near-interface oxygen vacancy in a-HfO₂/a-Al₂O₃, 3.1 Å into the amorphous Al2O3 from interface 2, at a site bonded to 3 Al
functional: HISS
remark: one site in one model; a metastable level in HSE06; the same calculation in HSE06 missed its lab check
+1/0 CTL referenced to the VBM of amorphous HfO₂: 4.19 eV

H interstitial near the amorphous HfO₂/amorphous SiO₂ interface, 2.3 Å into the amorphous SiO2 from interface 2, bonded to 1 O at charge +1, bonded to 1 Si at charge -1
functional: HSE
remark: one site in one model; not converged with the cell's size; its depth differs with its charge; this method missed its lab check
+1/-1 CTL referenced to the VBM of amorphous HfO₂: 3.74 eV
depth of the (+1/-1) defect level below the conduction band edge of amorphous HfO₂: 1.81 eV
+1/-1 CTL referenced to the VBM of amorphous SiO₂: 4.24 eV
depth of the (+1/-1) defect level below the conduction band edge of amorphous SiO₂: 3.24 eV